B2GP-PLYP-D3(BJ)//ωB97X-D3(BJ) run on SiCl(NH2)2⁺ formation from gas-phase SiCl2(NH2)2 (e⁻ + SiCl2(NH2)2 → SiCl(NH2)2⁺ + Cl + 2e⁻) (remark: not checked against measurements) finished: thermochemical onset at 0 K = 11.01 eV
r2SCAN meta-GGA run on cubic copper (Cu) (space group #225), S_Cu at the (111) intrinsic stacking fault (remark: this method missed its lab check) finished: change in fault energy per 1% of sites, estimated for a dilute random solid solution = -12.1 mJ/m²